According to r²SCAN on r²SCAN+rVV10 geometries, an Al atom (bonded to 3 C, and to 3 Ru of the surface) of intact adsorbed AlEt3 on bare Ru(0001) slab (θ = 0.99 nm⁻²) (remark: partly dissociated, with a bond stretched by over 18%) has a Bader effective charge of aluminum in the ground state of 2.10 e, a q_Bader(Al) with the core hole (hole charge included) of 1.37 e and an extra electrons in the adsorbate's Bader volumes with the core hole relative to the ground state (overestimate of charge transfer) of 1.41.
At the r2SCAN level, an Al atom (bonded to 4 O at 1.69 to 1.81 Å; 5.4 Å into the amorphous Al2O3 from the electrode's outer plane) in a stack of W(110)/a-Al₂O₃/W(110) stack with 6.2 extra O atoms per nm² (remark: one small model of the interface; the stack has a lower, rebuilt form) shows a Bader atomic charge QB(Al) in the electronic ground state of 2.57 e and an occupancy gain of the atom carrying the core hole (states within about ±1 eV of EF) of 0.01.
At the r²SCAN+rVV10 level, single Al atom on freestanding 1H-MoS₂ monolayer with two adjacent S vacancies in the top S layer (adsorption from the upper side, relaxed) shows an electrons lost by Al according to Bader charge analysis of 0.96 e, a site-projected moment of Al (Hirshfeld scheme) of 0.45 Bohr magnetons, a N↑ − N↓ of 1 Bohr magnetons, a minimum Al–S distance of 2.30 Å and a minimum Al–Mo distance of 2.52 Å.
At the r2SCAN level, Al on Ta's site at the coherent twin boundary on (112) in Ta (Im-3m) (after sliding sideways from the ideal structure) shows a Q_Bader(Al), site nearest the fault plane of 0.02 e, a shortest interatomic distance from Al at the site adjacent to the fault plane (closest site) of 2.841 Å, a QTAIM charge of Al at a site remote from the fault of -0.07 e, a nearest-neighbor distance of Al far from the fault of 2.879 Å and a ΔV_rel at a site remote from the fault plane of -2.1 Å^3.
At the r2SCAN level, an aluminum vacancy neighboring gallium incorporated on the aluminum sublattice (VAl–GaAl) in corundum (Al₂O₃) (defect charge of -3) shows a Q_Al (Bader, single atom at r = 0.9 Å from the defect centre) of 2.52 e, a Q_O (Bader, single atom at r = 1.2 Å from the defect centre) of -1.60 e, a Q_O (Bader, single atom at r = 1.8 Å from the defect centre) of -1.68 e, a Q_O (Bader, single atom at r = 2.0 Å from the defect centre) of -1.68 e, a Q_O (Bader, single atom at r = 2.2 Å from the defect centre) of -1.68 e and a Q_O (Bader, single atom at r = 2.4 Å from the defect centre) of -1.68 e.
At the r²SCAN on r²SCAN+rVV10 geometries level, an Al atom (in C2H6Al; bonded to 2 C, and to 2 O of the surface) of reacted AlMe3 (split into C2H7AlO (with OH from the slab, on O) and CH3 (on Si)) on Si(100)-(2×1):H,OH with one of each on every dimer and all OH along the same edge of the row (θ = 0.85 nm⁻²) (remark: other products may be lower) shows a Bader effective charge of aluminum in the ground state of 2.37 e, a q_Bader(Al) with the core hole (hole charge included) of 2.58 e and an extra electrons in the adsorbate's Bader volumes with the core hole relative to the ground state (overestimate of charge transfer) of 0.27.
According to r²SCAN on r²SCAN+rVV10 geometries, a surface Al atom (bonded to 6 Ru and Al, and to O of the adsorbate; 0.1 Å above the adsorbate-free surface's top heavy atom) beside intact adsorbed Ti(OMe)4 on bare RuAl(110) (coverage 1.00 per nm²) has a Bader effective charge of aluminum in the ground state of 2.00 e and a q_Bader(Al) with the core hole (hole charge included) of 0.79 e.
According to r²SCAN on r²SCAN+rVV10 geometries, a surface Al atom (bonded to 6 Ni and 4 Al, and to C of the adsorbate; level with the adsorbate-free surface's top heavy atom) beside reacted GaEt3 (split into C4H10Ga (on Al and Ni) and C2H5 (on Al and Ni)) on pristine NiAl(110) (θ = 1.08 nm⁻²) (remark: other products may be lower) has a Bader effective charge of aluminum in the ground state of 1.82 e and a q_Bader(Al) with the core hole (hole charge included) of 0.36 e.